When MgMo2N3 (P63/mmc) (spin-orbit: if heavy) is calculated with DFT (r2SCAN), the electron-phonon resistivity at 300 K along the direction of highest conductivity is 19.13 μΩ cm, the maximum-to-minimum directional resistivity ratio is 39.57, the phonon contribution to the resistivity at 77 K from Ziman's formula with the r2SCAN functional and any spin-orbit coupling (SOC) correction is 1.49 μΩ cm, the r2SCAN phonon-limited temperature coefficient of resistivity α at 300 K with any correction for spin-orbit coupling is 0.476 % per K, the electron transport relaxation time τ_tr at 300 K (Drude model, r2SCAN, incl. any SOC correction) is 12.9 fs and the ω_p (r2SCAN + SOC correction, if any) is 3.66 eV.
We ran r²SCAN+rVV10 on monoclinic Bi₂Ca₂Cd (Pm) (no spin) and found that its formation energy from the elements is -0.8 eV per atom.
We ran r²SCAN+rVV10 on Tl5VO5 (P21) and found that its formation energy from the elements is -1.4 eV per atom.
We ran DFT (r2SCAN) on tetragonal B₄Pa (P4/mbm) and found that its magnetization M is 0.0 μB per atom.
When tetragonal As₄Ga₂SiZn (I4̄2m) (temperature: 300) is calculated with DFT (r2SCAN), the κ_L,c(300 K) from DFT (r2SCAN) + phonon BTE is 24.76 W/(m K).
We ran r²SCAN+U on rhombohedral CrFeO₃ (011̄2) (R3c) and found that its surface formation energy is 1.5 J/m².
When CsBa5Ta3Nb3O18 (Pmm2) is calculated with r²SCAN, from the optical spectrum, the plasma frequency ω_p of the free electrons is 3.98 eV.
We ran DFT (r2SCAN) on tetragonal Fe₂Rh (110) (I4/mmm) and found that its surface formation energy is 2.4 J/m².
We ran r²SCAN+U on trigonal Fe₂O₉Sr₃Te (P3̄m1) and found that its rigidity modulus is 79 GPa and its Young modulus is 201 GPa.
We ran r²SCAN+rVV10 on cubic AlC₆Cs₂MnN₆ (Fm3̄m) and found that its magnetization M is 0.0 μB per atom.
We ran hybrid DFT (HSE06) on WO3 (P63) and found that its theoretical direct band gap is 3.35 eV. When WO3 (P21/c) is measured, the smallest direct gap is 3.5 eV (direct optical gap, photoelectrochemical).
We ran DFT (r2SCAN) on orthorhombic AlB₆Sc₄ (010) (Cmmm) and found that its surface formation energy is 1.6 J/m².
We ran DFT-PBEsol on Ti8O5N3F8 (P4/mmm) (wavelength: 555, thickness: 200) and found that its colour coordinate a* is 1, its colour coordinate b* is -14, its CIELAB chroma is 14, its flat-surface solar absorptance is 57 %, its visible light transmittance of a film 200 nm thick is 9 % and its spectral bandwidth of optical hyperbolicity is 0.28 eV.
When tetragonal NOP (I4₁/a) is calculated with a learned potential, at 300 K with vibrations, on a structure that the potential relaxed and DFT didn't, the finite-temperature volume V at 300 K (MLIP, vibrations included) is 15.39 Å^3/atom.
When monoclinic Cl₂NiO₆ (P2₁/c) is calculated with r²SCAN+U, the bulk modulus is 24 GPa.
We ran r²SCAN's bands fitted to HSE06's (with spin-orbit coupling) on orthorhombic CsGaSb₄ (Pnma) (temperature: 600, bands: hse06, carriers: electrons, doping: 19) and found that its electronic band gap used (HSE06 hybrid functional, spin-orbit effects included) is 0.78 eV.
We ran DFT (r2SCAN) on spinel Co₂MgO₄ (331) (no spin) (remark: may be polar) and found that its surface formation energy is 2.4 J/m².
We ran DFT (r2SCAN) on Li2Cu5S5 (P63/mmc) and found that its smallest principal value of ħω_p is 1.25 eV, its second-highest principal plasma energy divided by the highest is 1, its flat-surface solar absorptance is 53 %, its visible light transmittance of a film 10 nm thick is 83 %, its −Re(ε)/Im(ε) at a wavelength of 633 nm is 0.00 and its 633 nm reflectivity is 33 %.
When trigonal BiHSrZn (P3m1) is calculated with hybrid DFT (HSE06), the magnetization M is 0.0 μB per atom.
When orthorhombic Nb₃O₁₆Sc₄Ta (Pmm2) is calculated with DFT-PBEsol, the rigidity modulus is 90 GPa and the Young modulus is 235 GPa.
When tetragonal La₃NiSe₄ (I4̄2d) is calculated with Meep, on r²SCAN, the wire grid polarizer contrast ratio at 248 nm is 47.5 dB and the pass-axis transmittance of the wire grid at 248 nm is 41 %.
When tetragonal Li₂PbSiTe₄ (I4̄2m) is calculated with r²SCAN+rVV10, the formation energy from the elements is -0.6 eV per atom.
We ran r²SCAN's bands fitted to HSE06's (with spin-orbit coupling) on cubic BiCs₃ (Fm3̄m) (temperature: 300, bands: hse06, carriers: electrons, doping: 19) and found that its electronic band gap used (HSE06 hybrid functional, spin-orbit effects included) is 0.54 eV.
When hexagonal BiLiRb₂ (P6₃/mmc) (temperature: 300) is calculated with Boltzmann equation in PET-MAD, on a structure that the potential relaxed and DFT didn't, the average lattice thermal conductivity at 300 K from the Boltzmann transport equation with a machine-learned potential is 0.89 W/(m K), the lattice thermal conductivity (LTC) along the highest-LTC direction, MLFF-based BTE, 300 K is 1.06 W/(m K), the κ_L along the lowest-κ direction at 300 K (MLIP, BTE) is 0.81 W/(m K), the ratio of maximum to minimum directional lattice thermal conductivity at 300 K from the Boltzmann transport equation with a machine learning interatomic potential is 1.31, the mean lattice contribution to the thermal conductivity at 300 K with all elements monoisotopic (Boltzmann equation, machine-learnt potential) is 0.90 W/(m K) and the avg. phonon linewidth/frequency (300 K, BTE, ML potential) is 4.36 %.